DFT results

[DFT (PBE)] LiZnPS4 in I-4: calculated least direct gap = 3.01 eV
[hybrid DFT (HSE06)] CsHClF in No. 46: calculated least direct gap = 6.49 eV